Simulation summary

Crystal & Symmetry & Case & lab value & Functional & Result \\
\hline
wurtzite gallium nitride & - & biaxially strained by +2.4% in the (10-10) plane & unstrained GaN (P63mc): band gap = 3.39 eV (bulk) & GW (G0W0@PBEsol) & theoretical lowest direct bandgap 2.357 eV \\
orthorhombic MnFeNi & Imm2 & biaxially strained by +1.2% in the (001) plane & - & MACE-MPA-0 (machine-learned potential) & elastic strain energy 2.852 meV/atom; average in-plane stress (tensile positive) 3.323 GPa \\